Computed values

Compound; System; Theory; Remark; Result
manganese substituted for titanium at the (113) twin boundary in C54-structured TiSi2; 1 solute atom per 0.72 nm², axes chosen with a < b < c; RPBE; "not checked against measurements; the fracture surfaces are metastable"; Rice-Wang ΔW_sep per solute, no solute migration to a better surface site after cleavage (< 0 embrittling) 0.42 eV
a single In adatom on Au(111); -; RPBE; the same calculation in r2SCAN+rVV10 missed its lab check on metal adatoms; adatom binding energy relative to the free atom (negative = bound) -2.226 eV
the reaction CH3CH(CH3)OH* → CH3C(CH3)OH* + H* on Ir(111) precovered with 2.9 PF3 per nm²; 1.03 nm² cell; harmonic transition-state theory on rev-vdW-DF2; "this method missed its lab check on clean surfaces' barriers; may be too fast, as any rise to the separated fragments isn't counted"; "log10 k_fwd (s⁻¹) at 200 °C 7.1; log10 k_fwd (s⁻¹) at 300 °C 8.3; log10 k_fwd (s⁻¹) at 400 °C 9.1"
amorphous ternary oxide containing gallium and zinc in a mole ratio of 1 to 2; "Zn atom (bonded to 4 O; 3.91 Å from the defect) at interstitial H (charge -1; as H on metal; nearest metals Zn at 1.6 Å, Zn at 1.7 Å, Zn at 2.0 Å, Zn at 2.7 Å and Zn at 3.4 Å)"; LAK on r2SCAN geometries; "such values missed their lab check; a learned potential made the glass; usually not the lowest form at this charge"; zinc-67 quadrupolar coupling C_Q -18.4 MHz
diffusion of O in bulk bcc Mo; -; DFT (PBEsol); "the same calculation in r2SCAN missed its lab check; the path in the bulk is nearly flat, and its top is unsure"; migration barrier of interstitial O 0.07 eV
the reaction Cu(hfac)(cod)(g) + 3 AlH3(N(CH3)3)(g) → CuAl2(s) + AlH2(hfac)(g) + cod(g) + 3 N(CH3)3(g) + 7/2 H2(g); cod: 1,5-cyclooctadiene, hfac: hexafluoroacetylacetonate; rev-vdW-DF2; this method missed its lab check, putting depositions too far uphill; "electronic energy of reaction -1.42 eV; Gibbs free energy of reaction at 200 °C and 1 bar partial pressure of each gas -4.40 eV; Gibbs free energy of reaction at 300 °C and 1 bar partial pressure of each gas -4.97 eV; Gibbs free energy of reaction at 400 °C and 1 bar partial pressure of each gas -5.54 eV"
α-cristobalite SiO2(101) with OSiMe3 and OH coverages of 2.4 and 2.4 nm⁻²; "Cl atom (bonded to Si; accepting an H bond from O; one of 2 alike) of intact adsorbed SiCl2, adsorption density 0.61 nm⁻²"; HSE06 ΔSCF on r2SCAN+rVV10 geometries; "not checked against measurements; one of several forms of this termination; at best metastable, as a reacted form is lower"; Cl 2p3/2 XPS chemical shift referenced to the Cl atom bonded to Si in the free SiCl2 molecule -2.28 eV
an In dangling bond (backed by two As and two O) with added F near the interface of Al2O3 on In-terminated InAs(001); 1.0 Å into the InAs from interface 1, the upper cation-terminated (001) face of InAs against Al2O3; hybrid DFT (HSE06); "one site in one model; the site was built around H, so may be tight; a lower structure may be missing; the passivant also bonds to other atoms; not checked against measurements"; "ΔE(passivation) with F2 molecules as the source or sink of atoms, for εF at midgap in InAs (negative values exothermic) -2.46 eV; reaction energy for defect + HF → passivated defect + 1/2 H2 (negative if exothermic), Fermi level at midgap of InAs 0.45 eV"